DFT results

We ran GW (G₀W₀@HSE06) on 2H-carborundum (-1.2% uniaxial deformation along [11̄00]) and found that its computed lowest direct band-gap energy E_dir is 5.472 eV. Experiment gives unstrained SiC (cubic, F-43m) a smallest direct gap of 6.0 eV (300 K).
We ran GGA-PBEsol on Ti₂CuAl (Amm2, #38) (with the lattice vectors of Sc₂CuAl) and found that its density of electronic states g(E) within roughly 0.2 eV on either side of the Fermi level is 1.421 states/eV per atom, its mean magnitude of the group velocity on the Fermi surface is 1.865 10⁵ m/s, its polarization-averaged intraband plasma energy is 2.971 eV and its orientation-averaged ρλ product is 12.44 10⁻¹⁶ Ω m².
We ran optB88-vdW on Rh₃PtGa₂ (P2/m, #10) and found that its density of electronic states g(E) within roughly 0.2 eV on either side of the Fermi level is 0.746 states/eV per atom.
When Mn₂FeGa (F4̄3m, #216) is calculated with PET-OMat-S (machine-learned potential), the shear modulus (VRH average) is 76.09 GPa, the polycrystalline Young's modulus (Hill) is 199.4 GPa, the elastic stiffness constant C11 is 224.0 GPa, the elastic stiffness constant C12 is 150.8 GPa, the elastic stiffness constant C44 is 123.7 GPa and the Poisson's ratio (Hill) is 0.310.